First-principles data

| Formula | Space group | System | Theory | Result | lab value |
|---|---|---|---|---|---|
| monoclinic MgHf2N3 | C2/m, #12 | - | r2SCAN | density 10.42 g/cm³; energy above competing phases 29 meV/atom; cohesive energy 6.55 eV/atom; states at Fermi level 0.21 per eV per atom | - |
| CuV2O6 | P-1 | - | r2SCAN+U | energy to sulfide it with H2S -2.24 eV per H₂S | - |
| tetragonal TlAgTe2 | P4/nmm, #129 | (201) surface | r2SCAN+rVV10 | surface energy 0.44 J/m2 | - |
| LiBa15Sn8Te24 | P1 | - | HSEsol | energy of formation -1.33 eV/atom | - |
| monoclinic Bi2In4Te9 | P2_1/m, #11 | - | HSE06+D3 | calculated band gap 0.86 eV | - |
| tetragonal Sc4TaN5 | I4/m, #87 | - | r2SCAN | energy of formation -2.04 eV/atom | - |
| orthorhombic RbZnScS3 | Cmcm, #63 | - | r2SCAN+rVV10 | volume 23.2 Å³/atom | - |
| rhombohedral MgCdO2 | R-3m, #166 | - | r2SCAN+rVV10 | bulk modulus 158 GPa | - |
| Cu2CdSiTe2S2 | C2 | - | r2SCAN | energy of formation -0.40 eV/atom | - |
| monoclinic MgSi | P2_1/m, #11 | O_i | r2SCAN | binding energy of one added O atom 4.36 eV; volume that one added O atom takes up 6.6 Å³; change of the cell's net moment with one O atom added 0.00 μB | - |
| monoclinic Ag2In2SiSe6 | Cc, #9 | - | G0W0 with spin-orbit coupling | calculated band gap 1.57 eV | optical gap = 1.68 eV (single crystal, 300 K, at fixed absorption level 300 cm-1, optical transmission) |
| orthorhombic LiInF4 | Pbcn, #60 | - | HSE06 | energy of formation -2.80 eV/atom | - |